Task: estimate the r2SCAN+rVV10 result for BaSb2O4 (C2/m, No. 12).
Answer: ΔEf -2.01 eV per atom

Q: What does r²SCAN give for ZrTaN2 (zirconium tantalum nitride) (P4/mmm, No. 123)?
A: The cell volume per atom is 11.3 Å3/atom.

Q: What does r²SCAN give for PbTm2S4 (Pnma)?
A: The formation energy of the most stable exchange antisite pair is 1.10 eV.

Task: estimate the r²SCAN result for Al_i in Pt3Si (platinum silicide) (C2/m, No. 12) (remark: with the framework broken).
Answer: Al–host binding energy for a single guest atom -0.60 eV